DFT results

At the r²SCAN level, MgSb₂ [#71] shows a calculated E_g of 0.00 eV.
At the r²SCAN level, LiNbO3-type ZnGeO3 [R3c] (+5.4% shear strain between [1-100] and [11-20]) shows an energy relative to the unstrained structure of 10.63 meV/atom and a shear stress τ of 6.621 GPa.
According to PBEsol+D3, Al₃As₂Sb [#156] has a frequency of the lowest Γ-point optical mode (negative values denote imaginary frequencies) of 50.89 cm-1.
According to HSE06, RbCsHgTe [F-43m] has a calculated minimum direct energy gap of 2.710 eV.
According to r2SCAN+SOC, HfZr2VN4 [P3m1] has a DOS near E_F (about ±0.2 eV) of 0.509 states/eV per atom.
At the PBEsol level, MgSc₂Zr [#123] shows an electron-phonon resistivity at 300 K of 55.4 μΩ·cm.
At the HSE06 level, CdGa₂Te₂Se₂ [#5] shows a calculated minimum direct energy gap of 1.904 eV.
At the LDA level, ZrTiTe₄ [#10] (+3.6% shear strain between [010] and [100]) (remark: without LO-TO splitting) shows an ω_max(Γ) of 255 cm-1.
At the HSE06 level, WAl₅ [#167] shows a DOS near E_F (about ±0.4 eV) of 0.228 states/eV per atom.
At the r²SCAN level, W₂CuNi [#123] shows an ab-plane electron-phonon resistivity at 300 K of 18.16 μΩ·cm, a phonon contribution to the c-axis resistivity at 300 K of 28.47 μΩ·cm, an EPC constant λ of 0.672 and a mean free path l_e of conduction electrons at 300 K of 5.067 nm.
At the PBEsol level, V₂MoFe [#225] shows a bulk elastic modulus of 249 GPa.
At the rVV10 level, Lu2N [R-3m] (on the lattice of Sc2N) shows a calculated E_g of 0.00 eV.